Simulation summary

[PET-OMat-S (machine-learned potential)] In2AlN3 (#44): atomic volume = 14.0 Å3/atom
[MACE-MPA-0 (machine-learned potential)] V3Ga (#65), (010) surface plane, film 4.2 angstroms in thickness: surface energy per unit area = 1.79 J m⁻²
[DFT-LDA] LiTaO3 (#63), (100) surface plane, film 13.2 angstroms in thickness: electron affinity = 4.44 eV
[GGA-PBE] InGa5N6 (#6), Va_Ga[0] (site 2 of 5), simulation box of 24 atoms: M_tot per cell = 3 μB, largest atomic spin magnetic moment = 0.484 μB